First-principles data

| compound | symmetry | case | method | E_g used (HSE06+SOC, < 0 for band overlap) [eV] |
|---|---|---|---|---|
| monoclinic BiS₂ | #12 | temperature: 600, bands: hse06, doping: 19 | r²SCAN's bands fitted to HSE06's (with spin-orbit coupling) | 1.23 |
| trigonal Au₂InGaO₄ | #164 | temperature: 600, bands: hse06, doping: 21 | r²SCAN's bands fitted to HSE06's (with spin-orbit coupling) | 0.81 |
| tetragonal Na₂ZnSiTe₄ | #121 | temperature: 900, bands: hse06, doping: 19 | r²SCAN's bands fitted to HSE06's (with spin-orbit coupling) | 1.04 |
| Al2GeTe | I-42d | temperature: 600, bands: hse06, doping: 19 | r²SCAN's bands fitted to HSE06's (with spin-orbit coupling) | 1.40 |
| rhombohedral Cd₄ZnS₅ | #160 | - | r²SCAN's bands fitted to HSE06's (with spin-orbit coupling) | 2.18 |
| tetragonal CdZnGe₂P₄ | #82 | temperature: 600, bands: hse06, doping: 20 | r²SCAN's bands fitted to HSE06's (with spin-orbit coupling) | 1.85 |
| tetragonal BaCu₂O₂ | #141 | temperature: 300, bands: hse06, doping: 20 | r²SCAN's bands fitted to HSE06's (with spin-orbit coupling) | 2.70 |
| wurtzite-stannite Cu₂ZnSiS₄ | - | temperature: 300, bands: hse06, doping: 19 | r²SCAN's bands fitted to HSE06's (with spin-orbit coupling) | 2.67 |
| monoclinic Cu₂Ga₂TeS₃ | #5 | temperature: 900, bands: hse06, doping: 19 | r²SCAN's bands fitted to HSE06's (with spin-orbit coupling) | 1.73 |
| orthorhombic AgInTeSe | #24 | temperature: 600, bands: hse06, doping: 19 | r²SCAN's bands fitted to HSE06's (with spin-orbit coupling) | 0.81 |
| trigonal CaZn₂P₂ | #164 | temperature: 600, bands: hse06, doping: 19 | r²SCAN's bands fitted to HSE06's (with spin-orbit coupling) | 1.49 |
| monoclinic Na₃BP₂ | #14 | temperature: 600, bands: hse06, doping: 19 | r²SCAN's bands fitted to HSE06's (with spin-orbit coupling) | 2.62 |